First-principles data

Crystal & Space group & Method & Result \\
\hline
Li2FeAlO4 & I-42m & r2SCAN & D_calc 3.21 g/cm^3; atomization energy per atom 5.22 eV per atom \\
Fe5CoSn2 & Amm2 & PBE & D_calc 8.62 g/cm^3; signed distance to the hull of all other phases (positive above) 80 meV/atom; atomization energy per atom 4.43 eV per atom; total DOS at the Fermi energy 0.81 per eV per atom \\
KRh2As2 & I4/mmm, No. 139 & r2SCAN+rVV10 & D_calc 6.26 g/cm^3; signed distance to the hull of all other phases (positive above) -116 meV/atom; atomization energy per atom 4.43 eV per atom; total DOS at the Fermi energy 0.29 per eV per atom \\
VRhPt & Cmmm, No. 65 & r2SCAN & D_calc 13.72 g/cm^3; atomization energy per atom 5.80 eV per atom; total DOS at the Fermi energy 0.60 per eV per atom \\